Simulation summary

According to r2SCAN meta-GGA, the Ti-Co-Bi compound TiCoBi (space group No. 216) (remark: signs depend on the cell's orientation) has a NLO coefficient d14 of -17.0 pm/V.
At the r2SCAN meta-GGA level, Zr3Pd4Sb4 (space group I-42m) (remark: signs depend on the cell's orientation) shows a NLO coefficient d14 of -113 pm/V.
At the r2SCAN meta-GGA level, zinc indium tantalum nitride (Zn2InTaN4) (space group No. 31) (remark: signs depend on the cell's orientation) shows a NLO coefficient d33 of 14.1 pm/V, a NLO coefficient d31 of -9.53 pm/V and a NLO coefficient d32 of -8.01 pm/V.
According to r2SCAN meta-GGA, Ag2CdSiSe4 (space group I-42m) (remark: signs depend on the cell's orientation) has a NLO coefficient d14 of -20.8 pm/V.
At the r2SCAN meta-GGA level, strontium tantalum nitride (Sr2TaN3) (space group No. 36) (remark: signs depend on the cell's orientation) shows a NLO coefficient d33 of -11.1 pm/V, a NLO coefficient d32 of 5.12 pm/V and a NLO coefficient d31 of 2.04 pm/V.
According to r2SCAN meta-GGA, TeSe5 (space group No. 5) (remark: signs depend on the cell's orientation) has a NLO coefficient d22 of 261 pm/V, a NLO coefficient d16 of -240 pm/V, a NLO coefficient d14 of -21.6 pm/V and a NLO coefficient d23 of 7.25 pm/V.
At the r2SCAN meta-GGA level, Ca4BiSbO (space group No. 107) (remark: signs depend on the cell's orientation) shows a NLO coefficient d31 of -2.70 pm/V and a NLO coefficient d33 of 1.91 pm/V.
According to r2SCAN meta-GGA, BeZnSn2As4 (space group I-4) (remark: signs depend on the cell's orientation) has a NLO coefficient d14 of 88.8 pm/V and a NLO coefficient d31 of -21.3 pm/V.
According to r2SCAN meta-GGA, Sr4Al6O12Se (space group I-43m) (remark: signs depend on the cell's orientation) has a NLO coefficient d14 of -0.90 pm/V.
At the r2SCAN meta-GGA level, Na3VO3S (space group R3c) (remark: signs depend on the cell's orientation) shows a NLO coefficient d33 of 5.59 pm/V, a NLO coefficient d31 of -4.00 pm/V and a NLO coefficient d22 of -0.77 pm/V.
According to r2SCAN meta-GGA, BaSrMgAsP (space group No. 36) (remark: signs depend on the cell's orientation) has a NLO coefficient d33 of -28.8 pm/V, a NLO coefficient d31 of 4.08 pm/V and a NLO coefficient d32 of 0.88 pm/V.
At the r2SCAN meta-GGA level, strontium selenide (SrSe3) (space group No. 113) (remark: signs depend on the cell's orientation) shows a NLO coefficient d14 of -8.32 pm/V.
At the r2SCAN meta-GGA level, Mg4P6N12Te (space group No. 217) (remark: signs depend on the cell's orientation) shows a NLO coefficient d14 of 2.83 pm/V.
At the r2SCAN meta-GGA level, Ba2Ge5Si3O18 (space group No. 174) (remark: signs depend on the cell's orientation) shows a NLO coefficient d22 of 0.22 pm/V and a NLO coefficient d11 of 0.04 pm/V.
According to r2SCAN meta-GGA, copper aluminum telluride (CuAlTe2) (space group No. 6) (remark: signs depend on the cell's orientation) has a NLO coefficient d32 of -20.5 pm/V, a NLO coefficient d31 of 16.0 pm/V, a NLO coefficient d11 of 14.2 pm/V, a NLO coefficient d13 of 11.9 pm/V, a NLO coefficient d12 of 3.91 pm/V and a NLO coefficient d33 of -0.74 pm/V.
According to r2SCAN meta-GGA, Ta3O6N (space group No. 8) (remark: signs depend on the cell's orientation) has a NLO coefficient d31 of 2.55 pm/V, a NLO coefficient d33 of -2.41 pm/V, a NLO coefficient d13 of -1.35 pm/V, a NLO coefficient d11 of -0.62 pm/V, a NLO coefficient d32 of -0.06 pm/V and a NLO coefficient d12 of -0.03 pm/V.
According to r2SCAN meta-GGA, half-Heusler YNiBi (space group No. 216) (remark: signs depend on the cell's orientation) has a NLO coefficient d14 of -783 pm/V.
At the r2SCAN meta-GGA level, BaAl2GeS6 (space group No. 1) (remark: signs depend on the cell's orientation) shows a NLO coefficient d11 of -10.3 pm/V, a NLO coefficient d23 of 7.52 pm/V, a NLO coefficient d22 of -7.36 pm/V, a NLO coefficient d12 of 5.48 pm/V, a NLO coefficient d16 of -4.85 pm/V and a NLO coefficient d31 of 4.20 pm/V.
According to r2SCAN meta-GGA, Bi(HSeO3)(SeO3) (space group No. 36) (remark: signs depend on the cell's orientation) has a NLO coefficient d33 of 2.07 pm/V, a NLO coefficient d32 of 0.79 pm/V and a NLO coefficient d31 of 0.55 pm/V.
According to r2SCAN meta-GGA, Sr3LaNb3O12 (space group R3) (remark: signs depend on the cell's orientation) has a NLO coefficient d11 of 1.67 pm/V, a NLO coefficient d33 of -1.65 pm/V, a NLO coefficient d31 of -0.97 pm/V and a NLO coefficient d22 of 0.39 pm/V.
According to r2SCAN meta-GGA, La2Si2O7 (space group No. 1) (remark: signs depend on the cell's orientation) has a NLO coefficient d16 of -0.18 pm/V, a NLO coefficient d32 of 0.16 pm/V, a NLO coefficient d13 of -0.02 pm/V and a NLO coefficient d14 of 0.00 pm/V.
At the r2SCAN meta-GGA level, thallium strontium vanadium oxide (TlSrVO4) (space group No. 19) (remark: signs depend on the cell's orientation) shows a NLO coefficient d14 of 0.14 pm/V.
At the r2SCAN meta-GGA level, MoSe2 (space group P-6m2) (remark: signs depend on the cell's orientation) shows a NLO coefficient d22 of 4.46 pm/V.
At the r2SCAN meta-GGA level, ZnInGaSe3S (space group No. 1) (remark: signs depend on the cell's orientation) shows a NLO coefficient d33 of -1.43 pm/V, a NLO coefficient d23 of 1.26 pm/V, a NLO coefficient d22 of 0.53 pm/V and a NLO coefficient d16 of 0.14 pm/V.